Relaxed structures from a DFT study of Cd on Al's site at the Al core of the 30° Shockley partial in AlP (F-43m)

They can include metastable forms and reference structures, such as a clean host or a free molecule. Learned potentials proposed many of the starting structures, and made any amorphous part.

The defect in the dipole's cell (Al287CdP288, charge -1), relaxed in r2SCAN:
576
Lattice="20.7067 -18.9869 0.9243 19.6401 18.9869 -0.847 0 0 15.4947" pbc="T T T"
P 12.067 9.086 -0.371
Al 27.741 9.87 -0.304
P 16.601 5.92 -0.203
P 23.321 5.912 -0.173
Al 18.843 6.704 -0.171
Al 25.552 6.697 -0.226
P 18.816 9.073 -0.184
P 25.519 9.068 -0.229
Al 14.326 9.858 -0.243
Al 21.053 9.86 -0.178
P 14.355 12.219 -0.217
Al 23.285 13.018 -0.172
Al 23.392 3.541 -0.119
P 21.056 12.23 -0.143
Al 16.595 13.029 -0.145
P 23.312 15.39 -0.097
Al 14.693 0.404 0.035
Al 21.281 0.384 0.022
P 16.695 15.399 -0.039
Al 18.927 16.204 -0.028
P 12.531 -0.443 0.126
Al 25.933 -2.76 0.214
P 30.569 -3.463 0.336
Al 12.554 -2.818 0.272
Al 10.358 -6.079 0.45
Al 30.549 -5.852 0.44
P 10.396 -3.752 0.454
P 8.1 -6.76 0.572
Al 5.883 -2.793 0.684
Al 32.858 -2.728 0.801
P 5.934 -0.409 0.818
Al 3.775 0.43 0.925
P 39.821 -0.405 1.036
Al 37.595 0.393 1.096
P 33.017 -0.362 1.194
P 4.089 2.786 1.162
Al 6.363 3.557 1.224
P 6.421 5.928 1.323
Al 33.315 3.628 1.431
P 33.348 5.991 1.464
Al 8.682 6.695 1.495
Al 10.946 9.909 1.544
P 9.255 -0.591 1.613
P 11.029 2.716 1.606
P 31.088 2.925 1.573
P 13.215 5.919 1.643
Al 28.882 6.763 1.603
P 28.866 9.124 1.619
Al 13.27 3.55 1.718
P 26.672 5.925 1.706
Al 15.467 6.7 1.724
P 15.455 9.066 1.703
Al 24.404 9.854 1.716
P 24.398 12.225 1.748
P 29.008 -0.416 1.847
P 17.797 2.756 1.82
P 24.51 2.757 1.824
Al 20.034 3.544 1.831
Al 26.735 3.549 1.758
P 19.967 5.913 1.773
Al 22.202 6.699 1.763
P 22.172 9.069 1.754
Al 17.696 9.862 1.754
P 17.715 12.232 1.791
Al 19.952 13.026 1.807
Al 24.648 0.387 1.931
P 20.02 15.399 1.899
Al 22.248 16.205 1.871
P 15.719 -0.399 2.025
P 22.42 -0.406 1.963
Al 11.359 0.388 1.98
Al 17.942 0.393 1.976
P 18.099 -16.214 2.136
Al 20.327 -15.417 2.095
P 20.32 -3.56 2.101
Al 15.848 -2.768 2.13
Al 22.555 -2.773 2.104
P 20.393 -13.042 2.169
Al 22.632 -12.253 2.175
Al 15.937 -12.235 2.229
P 22.656 -9.88 2.2
Al 18.172 -9.085 2.206
Al 24.901 -9.092 2.24
P 18.148 -6.714 2.188
P 24.892 -6.72 2.21
Al 20.383 -5.929 2.169
P 13.631 -3.571 2.231
P 27.095 -3.554 2.181
Al 29.345 -2.734 2.205
Al 31.073 0.644 2.17
P 15.94 -9.865 2.252
Al 13.672 -5.943 2.27
Al 27.141 -5.923 2.273
Al 9.226 -2.896 2.304
P 29.411 -9.904 2.375
Al 11.466 -9.109 2.38
P 11.452 -6.745 2.411
P 31.672 -6.69 2.413
Al 6.982 -5.979 2.519
Al 33.937 -5.932 2.622
P 7.001 -3.613 2.57
Al 7.244 0.399 2.626
P 33.989 -3.562 2.734
Al 36.258 -2.783 2.813
P 2.755 -0.405 2.875
Al 0.54 0.403 2.933
P 36.471 -0.412 3.013
Al 34.245 0.361 3.116
P 7.544 2.721 3.145
P 34.393 2.759 3.328
Al 32.235 6.75 3.419
Al 9.825 3.468 3.478
Al 30.033 3.676 3.544
P 9.82 5.86 3.46
P 29.99 6.03 3.533
P 12.068 9.082 3.505
Al 12.066 6.698 3.559
Al 25.554 6.709 3.646
P 25.524 9.081 3.645
Al 14.321 9.869 3.624
Al 27.749 9.885 3.568
P 14.342 12.242 3.648
P 14.405 2.752 3.693
P 27.853 2.758 3.686
Al 16.658 3.538 3.741
P 16.599 5.904 3.672
P 23.325 5.918 3.699
Al 18.841 6.698 3.705
P 18.821 9.068 3.691
Al 21.058 9.86 3.697
P 21.073 12.233 3.731
Al 16.591 13.029 3.728
Al 23.304 13.028 3.701
Al 27.968 0.368 3.817
P 21.162 2.756 3.777
Al 23.39 3.547 3.753
P 16.652 15.401 3.826
P 23.37 15.406 3.775
Al 18.896 16.202 3.84
P 19.083 -0.405 3.907
P 25.739 -0.406 3.897
Al 14.537 0.394 3.93
Al 21.301 0.388 3.888
P 21.437 -16.209 4.027
Al 23.681 -15.412 4.032
Al 19.196 -2.772 4.028
P 12.277 -0.408 4.047
Al 16.974 -15.426 4.084
P 23.753 -13.039 4.115
Al 19.271 -12.254 4.113
P 19.288 -9.878 4.139
Al 21.527 -9.09 4.134
P 21.51 -6.719 4.113
Al 17.029 -5.933 4.126
Al 23.754 -5.933 4.134
P 16.972 -3.564 4.062
P 23.695 -3.564 4.057
Al 25.941 -2.767 4.087
P 17.039 -13.045 4.151
Al 26.002 -12.251 4.176
P 26.036 -9.875 4.19
Al 14.824 -9.092 4.2
P 14.803 -6.724 4.19
P 28.3 -6.695 4.235
P 30.573 -3.457 4.216
Al 12.49 -2.774 4.151
P 12.598 -9.879 4.288
Al 28.289 -9.081 4.289
Al 10.304 -5.917 4.332
Al 30.551 -5.855 4.32
P 10.256 -3.508 4.343
P 8.093 -6.734 4.446
Al 5.964 -2.79 4.553
P 6.232 -0.413 4.644
Al 32.871 -2.75 4.656
Al 3.964 0.397 4.772
Al 31.126 0.644 4.766
P 39.751 -0.407 4.917
Al 37.53 0.393 4.99
P 4.123 2.767 5.028
P 33.192 -0.425 5.087
Al 6.383 3.545 5.081
P 6.43 5.92 5.185
Al 33.337 3.618 5.289
P 33.356 5.983 5.337
Al 8.686 6.693 5.362
Al 10.945 9.907 5.419
P 10.984 2.685 5.505
P 31.127 2.903 5.46
P 13.203 5.898 5.521
Al 28.878 6.765 5.483
P 28.864 9.125 5.492
Al 13.245 3.523 5.601
Al 26.725 3.552 5.61
P 19.968 5.912 5.648
P 26.667 5.928 5.575
Al 15.459 6.689 5.592
Al 22.203 6.698 5.638
P 15.452 9.056 5.562
P 22.171 9.067 5.631
Al 17.694 9.858 5.623
Al 24.402 9.85 5.592
P 24.393 12.219 5.629
P 17.802 2.757 5.693
P 24.502 2.757 5.693
Al 20.038 3.544 5.705
P 17.717 12.229 5.657
Al 19.954 13.026 5.673
P 20.023 15.399 5.749
Al 22.252 16.209 5.723
P 15.737 -0.405 5.837
P 22.398 -0.409 5.845
P 29.179 -0.356 5.751
Al 17.955 0.392 5.82
Al 24.618 0.387 5.814
P 18.079 -16.216 6.009
Al 20.313 -15.417 5.969
P 20.387 -13.042 6.043
Al 22.626 -12.247 6.049
Al 20.38 -5.932 6.044
P 20.314 -3.563 5.976
Al 15.848 -2.773 5.987
Al 22.548 -2.776 5.972
Al 15.941 -12.236 6.103
P 15.94 -9.866 6.131
P 22.655 -9.874 6.073
Al 18.171 -9.086 6.081
Al 24.902 -9.086 6.116
P 18.146 -6.715 6.066
P 24.898 -6.712 6.084
Al 13.676 -5.949 6.126
Al 27.149 -5.911 6.15
P 13.632 -3.579 6.062
P 27.115 -3.536 6.051
Al 29.37 -2.701 6.094
Al 11.235 0.377 6.066
P 29.411 -9.907 6.247
Al 11.464 -9.111 6.222
P 11.453 -6.749 6.216
P 31.667 -6.694 6.29
Al 6.976 -5.989 6.407
Al 9.197 -2.891 6.408
Al 33.931 -5.935 6.506
P 6.979 -3.627 6.487
P 33.972 -3.564 6.592
Al 36.239 -2.78 6.697
P 2.777 -0.398 6.675
Al 7.119 0.42 6.716
Al 0.553 0.402 6.759
P 36.425 -0.406 6.926
P 7.505 2.755 7.042
P 9.207 -0.582 7.086
Al 34.197 0.408 7.063
P 34.394 2.786 7.211
P 9.811 5.87 7.335
Al 32.229 6.758 7.287
Al 9.801 3.484 7.366
Al 30.012 3.63 7.4
P 29.995 5.998 7.397
Al 12.061 6.698 7.432
P 12.066 9.079 7.377
Al 27.74 9.871 7.443
P 16.6 5.92 7.547
Al 25.551 6.697 7.522
P 25.518 9.068 7.52
Al 14.326 9.851 7.487
P 14.358 12.21 7.502
Al 27.987 0.411 7.641
P 14.429 2.758 7.564
P 27.823 2.779 7.55
Al 23.391 3.541 7.63
Al 16.668 3.555 7.611
P 23.32 5.912 7.576
Al 18.842 6.704 7.578
P 18.816 9.073 7.566
Al 21.053 9.859 7.571
P 21.056 12.23 7.607
Al 16.595 13.029 7.594
Al 23.285 13.017 7.576
P 25.761 -0.398 7.742
P 21.16 2.752 7.654
P 16.687 15.399 7.678
P 23.312 15.389 7.652
Al 18.922 16.203 7.701
P 19.05 -0.402 7.788
Al 14.693 0.404 7.783
Al 21.28 0.383 7.77
P 21.441 -16.211 7.889
Al 23.686 -15.415 7.891
P 16.956 -3.557 7.938
P 23.685 -3.563 7.921
Al 19.186 -2.77 7.902
Al 25.924 -2.763 7.943
P 12.531 -0.443 7.874
Al 16.979 -15.422 7.967
P 17.04 -13.043 8.028
P 23.754 -13.043 7.979
Al 19.271 -12.253 7.989
Al 26.006 -12.264 8.043
P 19.289 -9.879 8.013
Al 21.526 -9.092 8.008
P 21.509 -6.72 7.985
Al 17.019 -5.929 8.001
Al 23.751 -5.933 8.005
Al 12.555 -2.818 8.02
P 26.034 -9.886 8.061
Al 14.813 -9.086 8.074
P 14.787 -6.715 8.067
P 28.294 -6.703 8.109
P 30.557 -3.468 8.096
P 12.578 -9.858 8.159
Al 28.286 -9.088 8.163
Al 10.357 -6.078 8.198
Al 30.545 -5.86 8.2
P 10.396 -3.752 8.203
P 8.099 -6.759 8.32
Al 5.883 -2.793 8.433
Al 32.849 -2.734 8.534
P 5.934 -0.409 8.565
Al 3.774 0.428 8.673
P 39.811 -0.406 8.777
Al 37.581 0.387 8.851
P 4.088 2.783 8.91
P 33.012 -0.373 8.955
Al 6.362 3.554 8.972
P 6.419 5.924 9.071
Al 33.311 3.619 9.167
P 33.346 5.985 9.204
Al 8.68 6.69 9.242
P 31.087 2.912 9.323
Al 28.882 6.762 9.345
Al 10.942 9.907 9.292
P 9.254 -0.591 9.362
P 11.029 2.717 9.354
P 13.215 5.92 9.392
P 15.448 9.076 9.448
P 28.866 9.123 9.363
Al 26.735 3.548 9.506
Al 13.27 3.551 9.466
P 19.966 5.914 9.522
P 26.672 5.925 9.452
Al 15.465 6.708 9.471
Al 22.202 6.7 9.512
P 22.171 9.07 9.504
Al 17.691 9.868 9.501
Al 24.403 9.854 9.465
P 17.707 12.238 9.538
P 24.397 12.225 9.497
P 29 -0.428 9.592
P 17.797 2.758 9.569
P 24.51 2.755 9.57
Al 20.034 3.545 9.58
Al 19.945 13.029 9.553
P 20.006 15.402 9.64
Al 22.238 16.204 9.616
P 22.421 -0.408 9.71
Al 11.359 0.388 9.728
Al 17.943 0.393 9.725
Al 24.649 0.383 9.68
Al 20.322 -15.421 9.84
P 20.32 -3.562 9.846
Al 22.556 -2.775 9.846
P 15.719 -0.399 9.773
P 18.094 -16.219 9.881
P 20.389 -13.046 9.916
Al 22.628 -12.258 9.922
P 22.649 -9.885 9.947
P 18.147 -6.715 9.934
Al 20.382 -5.931 9.915
P 27.042 -3.568 9.907
Al 15.849 -2.768 9.879
Al 31.065 0.629 9.941
Al 15.935 -12.238 9.976
P 15.939 -9.867 9.998
Al 18.17 -9.086 9.952
Al 24.894 -9.1 9.987
P 24.879 -6.729 9.955
Al 13.673 -5.943 10.017
Al 27.125 -5.934 10.021
P 13.632 -3.57 9.978
Al 29.282 -2.759 9.951
P 29.407 -9.912 10.123
Al 11.466 -9.109 10.128
Al 9.225 -2.896 10.053
P 11.453 -6.745 10.159
P 31.67 -6.699 10.163
Al 6.981 -5.979 10.268
Al 33.946 -5.943 10.344
P 7 -3.613 10.319
P 34.041 -3.62 10.348
Al 7.243 0.398 10.374
Al 36.243 -2.797 10.537
P 2.75 -0.406 10.62
Al 0.533 0.4 10.678
P 36.462 -0.42 10.761
Al 34.243 0.383 10.89
P 7.544 2.72 10.893
P 34.402 2.784 11.061
Al 9.825 3.467 11.226
P 9.819 5.86 11.208
Al 32.238 6.745 11.164
Al 30.029 3.683 11.286
P 29.989 6.036 11.275
Al 12.064 6.701 11.307
P 12.066 9.084 11.253
Al 27.75 9.884 11.314
P 14.405 2.754 11.441
P 27.852 2.756 11.432
P 16.595 5.911 11.421
P 23.326 5.916 11.447
Al 25.556 6.708 11.393
P 18.816 9.073 11.438
P 25.525 9.08 11.392
Al 14.317 9.882 11.374
Al 21.054 9.863 11.444
P 14.334 12.252 11.398
Al 23.299 13.029 11.449
P 21.163 2.755 11.525
Al 16.657 3.543 11.488
Al 23.392 3.545 11.5
Al 18.838 6.702 11.453
P 21.066 12.237 11.479
Al 16.579 13.039 11.476
P 23.361 15.407 11.522
P 25.742 -0.407 11.645
Al 21.304 0.387 11.636
Al 27.976 0.365 11.567
P 16.638 15.408 11.57
Al 18.881 16.202 11.585
P 19.085 -0.405 11.654
Al 14.538 0.395 11.677
P 21.431 -16.213 11.773
Al 16.977 -15.415 11.828
Al 23.675 -15.417 11.779
P 16.976 -3.564 11.81
P 23.686 -3.566 11.805
Al 19.201 -2.773 11.776
Al 25.929 -2.771 11.835
P 12.277 -0.407 11.794
P 17.042 -13.036 11.898
P 23.747 -13.047 11.862
Al 19.272 -12.25 11.86
Al 25.995 -12.262 11.923
P 19.288 -9.876 11.887
P 26.022 -9.891 11.937
Al 14.824 -9.092 11.947
Al 21.525 -9.091 11.881
P 14.804 -6.724 11.937
P 21.507 -6.72 11.86
Al 17.03 -5.933 11.873
Al 23.75 -5.935 11.882
P 30.406 -3.519 11.917
Al 12.491 -2.773 11.899
P 12.599 -9.882 12.034
Al 28.272 -9.101 12.036
P 28.27 -6.729 11.98
Al 10.305 -5.918 12.079
Al 30.508 -5.866 12.054
P 10.257 -3.509 12.091
P 8.093 -6.735 12.193
Al 5.958 -2.79 12.3
Cd 32.81 -2.764 12.4
P 6.228 -0.413 12.391
Al 3.959 0.395 12.518
Al 31.141 0.669 12.538
P 39.749 -0.407 12.664
Al 37.526 0.39 12.735
P 4.121 2.765 12.775
Al 6.382 3.544 12.829
P 33.215 -0.296 12.871
P 6.429 5.919 12.933
Al 33.339 3.613 13.035
P 33.359 5.984 13.084
Al 8.686 6.694 13.111
P 31.115 2.935 13.207
Al 28.879 6.766 13.229
P 28.865 9.126 13.239
Al 10.944 9.921 13.164
P 10.984 2.686 13.254
Al 13.245 3.526 13.349
P 13.203 5.901 13.269
P 26.669 5.927 13.323
Al 15.456 6.698 13.342
P 15.446 9.068 13.317
Al 24.402 9.85 13.339
P 17.802 2.758 13.439
P 24.504 2.756 13.441
Al 26.728 3.551 13.357
P 19.968 5.913 13.394
Al 22.203 6.698 13.384
P 22.17 9.068 13.376
Al 17.69 9.864 13.372
P 17.71 12.235 13.405
P 24.392 12.22 13.375
Al 19.947 13.029 13.422
P 29.186 -0.357 13.5
Al 20.038 3.545 13.452
P 20.01 15.403 13.5
Al 22.242 16.209 13.472
P 15.737 -0.405 13.584
P 22.401 -0.41 13.594
Al 17.955 0.393 13.567
Al 24.622 0.384 13.562
Al 20.308 -15.418 13.716
P 20.318 -3.562 13.727
Al 15.85 -2.773 13.734
Al 22.553 -2.776 13.726
P 18.076 -16.214 13.755
P 20.386 -13.042 13.79
Al 22.625 -12.248 13.797
P 22.652 -9.876 13.821
Al 18.173 -9.084 13.829
P 18.147 -6.713 13.815
P 24.892 -6.716 13.833
Al 20.382 -5.931 13.793
P 13.634 -3.579 13.809
P 27.086 -3.538 13.811
Al 29.342 -2.711 13.815
Al 11.235 0.378 13.813
Al 15.941 -12.232 13.85
P 15.941 -9.862 13.879
Al 24.898 -9.089 13.863
Al 13.677 -5.949 13.874
Al 27.142 -5.913 13.893
P 29.412 -9.908 13.994
Al 11.467 -9.114 13.968
P 11.455 -6.751 13.963
P 31.668 -6.681 14.027
Al 6.976 -5.99 14.153
P 6.977 -3.628 14.232
Al 9.196 -2.891 14.154
Al 33.937 -5.915 14.272
P 2.776 -0.398 14.423
P 34.047 -3.588 14.467
Al 36.252 -2.783 14.473
Al 0.553 0.402 14.505
Al 7.118 0.421 14.463
P 36.438 -0.401 14.682
P 9.206 -0.581 14.832
Al 34.223 0.459 14.81
P 7.505 2.756 14.79
P 34.407 2.826 14.975
Al 32.232 6.757 15.034
Al 9.801 3.486 15.114
Al 30.006 3.645 15.145
P 9.812 5.873 15.084
P 29.994 6.009 15.148
Al 12.061 6.703 15.179
P 14.43 2.758 15.31
P 27.823 2.779 15.299
Al 27.992 0.409 15.379
P 21.16 2.752 15.401
Al 16.669 3.555 15.357
P 19.051 -0.402 15.535
P 25.765 -0.397 15.495
P 21.44 -16.21 15.636
Al 23.685 -15.414 15.638
Al 16.99 -15.406 15.716
P 23.755 -13.042 15.726
Al 19.277 -12.246 15.736
P 21.513 -6.717 15.735
Al 17.019 -5.928 15.749
P 16.957 -3.557 15.686
P 23.692 -3.56 15.682
Al 19.187 -2.77 15.651
P 17.047 -13.03 15.775
Al 26.007 -12.262 15.789
P 19.293 -9.873 15.761
P 26.036 -9.883 15.808
Al 14.814 -9.085 15.822
Al 21.53 -9.088 15.757
P 14.788 -6.714 15.815
Al 23.755 -5.93 15.755
P 12.58 -9.858 15.908
Al 28.287 -9.084 15.906
P 28.297 -6.699 15.854
